Computed values

gaseous CF3OH, name: trifluoromethanol
functional: ωB97M-V//ωB97X-D3(BJ)
remark: not checked against measurements
adiabatic EA (anion relaxes to weakly associated fragments): 0.60 eV
vertical photodetachment energy of the anion (loosely associated fragments): 2.98 eV

gaseous AlMe2(OEt), name: ethoxodimethylaluminium
functional: r²SCAN-D4//ωB97X-D3(BJ)
remark: not checked against measurements; the ion is at best metastable
EA (adiabatic): 0.08 eV
vertical detachment energy of the anion: 0.84 eV